DFT results

substitutional N at the O site with added H near the interface between amorphous Al2O3 and bixbyite In2O3(001), site in bixbyite In2O3, depth 7.2 Å, origin at interface 1 by r²SCAN (remark: one site in one model; one charge is only metastable; the passivant doesn't stay bonded at the defect; a nearby site is lower; a lower state of another sort isn't counted; includes a wider rearrangement of the stack; an unsure charge correction; its depth differs with its charge; the same calculation in HSE06 missed its lab check) -> ε(+6/+5) − E_VBM of bixbyite In2O3 -0.02 eV